Simulation summary

Task: estimate the DFT (r2SCAN) result for an isolated sheet of ordered Ba0.25Sr0.75FI (remark: doubtful: the cell and its end members may not have kept one structure).
Answer: energy of mixing from SrFI and BaFI as such sheets 9.328 meV/atom